DFT results

crystal, system, theory, remark, result
amorphous Ga-Zn-O with Ga:Zn = 5:1, "O atom (neighbours Ga at 1.80 Å (which has 4 O), Ga at 1.82 Å (5 O), Zn at 2.09 Å (5 O); 3.04 Å from the defect) at an O vacancy (charge +2; the missing O was bonded to 3 Ga; nearest metals Ga at 2.6 Å, Ga at 2.7 Å, Ga at 2.8 Å, Ga at 3.0 Å and Ga at 3.4 Å)", LAK ΔSCF on r2SCAN geometries, "not checked against measurements; a learned potential made the glass; without the cell's charged background, about 0.2 eV higher per unit of positive charge", O 1s core-level shift (CLS) from the mean O binding energy in the pristine film -0.54 eV
monoclinic ZrO2, "Ta–Cl complex (Ta_{Zr}–Cl_{O}), charge -2, on the O site with 3 Zr at 2.05 to 2.16 Å, atom: O with 3 Zr at 2.04 to 2.34 Å and 1 Ta at 2.18 Å, 2.2 Å from the defect", r2SCAN ΔSCF, such values missed their lab check, O 1s XPS chemical shift vs. the equivalent site in the defect-free crystal -0.70 eV; O 1s XPS chemical shift vs. the mean of all oxygen sites in the defect-free crystal -0.48 eV; initial-state contribution to the O 1s core-level shift relative to the same site in the perfect crystal -0.46 eV; screening contribution to the O 1s binding-energy shift with respect to the corresponding site in the pristine crystal -0.24 eV